With r²SCAN, we obtain for a free-standing 0.57 nm diameter [010] nanowire of PtSi (Pnma) (6 atoms per repeat, as Pt3Si3) (remark: magnetic here, unlike the bulk, perhaps spuriously; another spin state competes) a density of states at the Fermi level of 0.623 states/(eV atom). With r²SCAN, we obtain for an Al–H defect pair (Al_{Si}–H_{i}) in sinoite (Si2N2O) (charge 0, C1 symmetry, atom: the defect's H, with 1 N as neighbours) an on-site force constant (stiffest axis, with all other atoms held) of 37.9 eV/Å², an on-site force constant (middle axis, with all other atoms held) of 4.75 eV/Å², an on-site force constant (softest axis, with all other atoms held) of 3.41 eV/Å² and a harmonic zero-point energy with H less that with D of 93 meV.